Simulation summary

Q: What does r2SCAN give for LiAgC2N2 [R-3m]?
A: The volume is 14.1 Å³ per atom.

Q: What does SevenNet-0 (machine-learned potential) give for Fe₅Pt₄Pd [Pmmm]?
A: The volume is 14.0 Å³ per atom.

Q: What does HSEsol give for TiSn₂ [Fddd]?
A: The volume is 21.5 Å³ per atom.

Q: What does PBEsol give for ZrMn₂Zn₃ [P4/mmm]?
A: The volume is 14.7 Å³ per atom.

Task: estimate the r2SCAN result for IrCo₂RuSi₄ [Pmmm] (under 5 GPa pressure).
Answer: volume 11.5 Å³ per atom

Task: estimate the PBEsol result for CrHfCN [Imma] (remark: doubtful: it relaxed to a cell whose proportions differ from the given one's by over 8%).
Answer: volume 10.4 Å³ per atom

Task: estimate the PBEsol result for ZrCo₅ [F4̄3m] (uniaxial [111] strain of -2.4%).
Answer: volume 12.0 Å³ per atom

Task: estimate the PBEsol result for ScPd₂Ga₇ [I4/mmm].
Answer: volume 16.9 Å³ per atom

Task: estimate the HSE06 result for Ag3SO4F [P-43m] (-1.2% biaxial strain in the (001) plane).
Answer: volume 14.2 Å³ per atom

Task: estimate the PBEsol result for Sr₂SH₂ [P3̄m1].
Answer: volume 20.4 Å³ per atom

Task: estimate the r2SCAN result for Cd₄Mg₃S₂Se₅ [R3m].
Answer: volume 21.1 Å³ per atom

Q: What does r2SCAN give for KNaNb₂Se₆ [Cmm2]?
A: The volume is 26.7 Å³ per atom.